Calculated properties

HISS run on ordered AlP0.2Sb0.8 (R3m) finished: calculated E_gap = 1.3 eV
r2SCAN run on IrO2 (P42/mnm), (101) surface, 10.3 Å film finished: γ_surf = 2.0 J m⁻²
TM run on Au3SnSb2 (Fmmm) finished: N(E) within ~0.4 eV of EF = 0.425 states/eV per atom
r2SCAN run on Cd3PbTa4O14 (R-3m) finished: directionally averaged hole effective mass (harmonic mean) = 1.728 m₀, alloy formation enthalpy from the Fd-3m parent compounds Pb2Ta2O7 and Cd2Ta2O7 = -20.30 meV per atom
LDA run on MgCd3Se3Te (P3m1), Cl substituting for Se (site 3 of 3), 1 in 12 (remark: doubtful: it includes the strain energy of another functional's geometry) finished: substitution energy = 0.2 eV
r2SCAN run on MnBiS2Br (C2/m), In_{Mn} center (next to 4 Br and 2 S), 1 in 6 (remark: not the ground state) finished: net spin magnetic moment per cell = 24 μ_B, maximum local spin moment = 4.556 μ_B
PBEsol run on BaSr2Ga2Si2 (Immm), (100) surface, 10.4 Å film finished: calculated E_gap = 0.0 eV
r2SCAN run on SrMgAu(001) slab (Pnma), 8.9 Å film finished: average distance from each atom to its closest neighbor = 2.871 Å, vertical distance between the film's topmost and bottommost nuclei = 7.928 Å, closest atom–atom distance = 2.680 Å